First-principles data

ordered Ga0.5Al0.5N in R-3m, at 12 GPa by SevenNet-l3i5 (machine-learned potential) -> volume per atom 8.7 Å³ per atom
MgAs2O6 in P-31m by r²SCAN+D4 -> volume per atom 9.8 Å³ per atom
chalcopyrite ZnSiP2 in I-42d by MS0 -> volume per atom 18.9 Å³ per atom
Mn1 Ni2 in C2/m by DFT-PBEsol (remark: not the ground state) -> volume per atom 11.0 Å³ per atom